{"compound": "MoO2I2 on C2H5/Mo(110) at a precoverage of 3.6 C2H5/nm²", "system": "1.12 nm² cell", "method": "r2SCAN+rVV10//rev-vdW-DF2", "remark": "the same calculation in rev-vdW-DF2 missed its lab check on clean surfaces", "adsorption energy (negative values indicate binding) [eV]": -5.69}
{"compound": "CH3CH2OH on CH2CHCH2/Ru(0001) at a precoverage of 2.9 CH2CHCH2/nm²", "system": "1.02 nm² cell", "method": "optB88-vdW//rev-vdW-DF2", "remark": "the same calculation in rev-vdW-DF2 missed its lab check on clean surfaces", "adsorption energy (negative values indicate binding) [eV]": -0.69}
{"compound": "CH3CH2I(ad) on a Rh(111) slab preloaded with 1.9 C5H4Et groups per nm²", "system": "1.57 nm² cell", "method": "rev-vdW-DF2", "remark": "this method missed its lab check on clean surfaces", "adsorption energy (negative values indicate binding) [eV]": -1.12}